Computed values

compound & space group & system & experiment & theory & remark & result \\
\hline
BaInN & P4/nmm & - & - & WC & - & heat of formation -0.63 eV atom⁻¹ \\
Ag5Zr & No. 123 & - & - & SCAN & doubtful: it includes the strain energy of another functional's geometry & heat of formation -0.02 eV atom⁻¹ \\
beta-O3Te & - & (10-10) in-plane biaxial strain of +1.6% & - & PBEsol & without LO-TO splitting & highest phonon wavenumber at q = 0 (without LO–TO splitting) 769 1/cm \\
IrMg4PtSi2 & No. 187 & - & - & r2SCAN & - & density 6.713 g/cm3; mean NN distance 2.626 angstrom; lattice parameter a 4.223 angstrom; c lattice constant 8.660 angstrom; mean distance between the silicon site and the 3 closest atoms 2.438 angstrom \\
CGe8Si & No. 44 & (001) in-plane biaxial strain of -2.4% & - & HSE06 & - & electronic density of states near the Fermi level (within about 0.2 eV) 0.014 states/eV per atom; strain energy 12.81 meV atom⁻¹; ⟨σ∥⟩ (tension positive) -4.383 GPa \\
Hf2GaSb3 & P-4m2 & at 1.5 GPa & - & HISS & without LO-TO splitting & highest phonon wavenumber at q = 0 (without LO–TO splitting) 207 1/cm \\
K2TaBiO6 & Fm-3m & - & - & MACE-MPA-0 (machine-learned potential) & - & mean atomic volume 14.3 Å3/atom \\
RbNiPF6 & P3 & - & - & r2SCAN+rVV10 & - & heat of formation -2.38 eV atom⁻¹ \\
Al3CoPt2 & No. 123 & +0.75% uniaxial deformation along [110] & - & r2SCAN & - & lattice parameter a 2.843 angstrom; c lattice constant 9.921 angstrom; density 10.98 g/cm3; mean NN distance 2.564 angstrom; minimum first-shell coordination distance d_min of Co 2.460 angstrom; longest Co bond length in the first coordination shell 2.471 angstrom \\
F6MgSn & No. 149 & - & - & vdW-DF2 & - & C33 111.4 GPa; C44 49.04 GPa; Poisson's ratio (Voigt–Reuss–Hill average) 0.228; longitudinal sound speed in the polycrystalline material 4.844 km/s; polycrystalline shear wave velocity 2.876 km/s; Debye temperature (elastic) 401.4 K \\
BaN6 & Fddd & - & - & B3LYP+SOC & - & theoretical Eg (direct) 5.346 eV; Hill shear modulus 11.88 GPa; Hill-averaged Young's modulus 31.44 GPa; Poisson's ratio (Voigt–Reuss–Hill average) 0.323; longitudinal sound speed in the polycrystalline material 3.970 km/s; polycrystalline shear wave velocity 2.030 km/s \\
ordered Sn0.2Ge0.4Si0.4 & No. 160 & - & - & HSE06 & - & theoretical energy band gap 0.51 eV \\
Al2CoTi2 & No. 107 & - & - & HSE06 & - & mean atomic volume 14.3 Å3/atom \\
Cu3Rh2 & No. 166 & - & - & LDA & doubtful & mean atomic volume 12.8 Å3/atom \\
Ba4BiITe2 & No. 139 & - & - & PBEsol & doubtful & electron effective mass 0.30 m0 \\
AgAsGa2Te2 & No. 119 & - & - & r2SCAN & without LO-TO splitting & highest phonon wavenumber at q = 0 (without LO–TO splitting) 248 1/cm \\
AsGd2O2 & No. 139 & - & - & r2SCAN & - & heat of formation -2.86 eV atom⁻¹ \\
AlLi2Se4Tl & No. 82 & - & - & vdW-DF-C09 & - & mean atomic volume 25.2 Å3/atom \\
BeOsSn & No. 107 & - & - & r2SCAN & - & mean atomic volume 14.4 Å3/atom \\
AgCuGaIr & No. 216 & keeping the IrPdCuGa lattice & - & LDA & - & electronic density of states near the Fermi level (within about 0.2 eV) 0.346 states/eV per atom; mean Fermi speed 7.708 10⁵ m/s \\
BaIn2MgPd2 & No. 164 & - & - & r2SCAN & without LO-TO splitting & highest phonon wavenumber at q = 0 (without LO–TO splitting) 211 1/cm \\
CaGeMg & No. 216 & - & - & r2SCAN & - & mean atomic volume 25.7 Å3/atom \\
Sn5Ge4Si & Imm2 & at 4 GPa & - & HSE06 & doubtful & theoretical Eg (direct) 0.283 eV \\
NiAu4Cu2 & I4/mmm & - & - & vdW-DF-cx & - & electronic density of states near the Fermi level (within about 0.2 eV) 0.389 states/eV per atom \\
W & No. 223 & +0.5% uniaxial deformation along [110] & unstrained W (β, Pm-3n): band gap = 0 eV (a metal, no gap) & PBEsol & - & theoretical energy band gap 0.00 eV \\
AsLaNPt & No. 129 & - & - & HSE06 & - & mean atomic volume 17.9 Å3/atom \\
Al3Ni & No. 47 & - & Al3Ni (Pnma): band gap = 0 eV (metallic, no gap) & SG4 & - & theoretical energy band gap 0.00 eV \\
CrB-type BNi & - & -1.5% uniaxial deformation along [010] & unstrained BNi (Cmcm): band gap = 0 eV (metallic, no gap) & HSE06 & - & theoretical energy band gap 0.00 eV \\
In2PbS2Te2 & No. 160 & - & - & optB88-vdW & - & heat of formation -0.46 eV atom⁻¹ \\
SnGeP2 & I-42d & - & - & PBEsol & - & mean atomic volume 21.6 Å3/atom \\
LiPSr & No. 129 & - & - & SCAN & - & theoretical energy band gap 1.21 eV \\
Ir6RuTi & No. 123 & - & - & MACE-MPA-0 (machine-learned potential) & - & mean atomic volume 14.4 Å3/atom \\